Calculated properties

Compound & Symmetry & Theory & Result \\
\hline
HgTe & F-43m & r2SCAN+rVV10 & elongation of the equilibrium morphology 1; flatness of the equilibrium crystal shape 1; relative area of the most exposed facet family in the Wulff construction 53 %; Wulff-shape surface energy Σγ_hkl A_hkl/ΣA_hkl 0.25 J/m²; E_f of a 5 nm nanoparticle -0.091 eV per atom; sphericity (Wulff construction) 0.93 \\
AlBaGe & P6̄m2, hexagonal & r2SCAN+rVV10 & elongation of the equilibrium morphology 1.03; flatness of the equilibrium crystal shape 1; Wulff-shape surface energy Σγ_hkl A_hkl/ΣA_hkl 0.74 J/m²; E_f of a 5 nm nanoparticle -0.416 eV per atom; sphericity (Wulff construction) 0.91 \\
ZnBeSe2 & I-42d & r2SCAN+rVV10 & elongation of the equilibrium morphology 1; flatness of the equilibrium crystal shape 1.01; relative area of the most exposed facet family in the Wulff construction 67 %; Wulff-shape surface energy Σγ_hkl A_hkl/ΣA_hkl 0.62 J/m²; E_f of a 5 nm nanoparticle -0.777 eV per atom; sphericity (Wulff construction) 0.905 \\
NiSY₂ & Cmcm, orthorhombic & r2SCAN meta-GGA & elongation of the equilibrium morphology 1.03; flatness of the equilibrium crystal shape 1.42; relative area of the most exposed facet family in the Wulff construction 53 %; Wulff-shape surface energy Σγ_hkl A_hkl/ΣA_hkl 0.898 J/m²; E_f of a 5 nm nanoparticle -1.157 eV per atom; sphericity (Wulff construction) 0.84 \\